DFT results

- clean AlN(10-10), reaction C3H8(g) → CH(CH3)2* + H* (dissociative adsorption; CH(CH3)2 goes to the Al atom and H to the N atom) at two top atoms that face each other across a trough (bare Al and bare N), 1.23 nm² cell: r2SCAN+rVV10 TS bond length of the new C-Al bond 2.14 Å, TS bond length of the new H-N bond 1.37 Å, TS bond length of the scissile C-H bond 1.44 Å, lower limit on νi of the TS imaginary mode 1339 1/cm